First-principles data

amorphous InGaZnO4 (cooled at 3 K/ps), O atom (bonded to 2 In and 1 Zn at 2.06 to 2.11 Å), defect-free, quenched sample 1; r²SCAN with semicore states (remark: such values missed their lab check; a learned potential made the glass); C_Q(¹⁷O): 5.74 MHz
methylated amorphous SiO2 (a model of SiOCH), with 2.8 Si-CH3 and 1.4 OH per nm², (benzene)(1,3-cyclohexadiene)ruthenium adsorbed on a full inhibitor layer of bis(dimethylamino)dimethylsilane (bound by SiMe2(NMe2)2 + H* → SiC4H12N* + C2H7N; 0.7 per nm²), 1.45 nm² cell; optB88-vdW//r²SCAN+rVV10 (remark: not checked against measurements; one patch of a glass that a learned potential made; the slab may have a lower form); adsorption energy for molecular (undissociated) adsorption, negative if favorable: -0.89 eV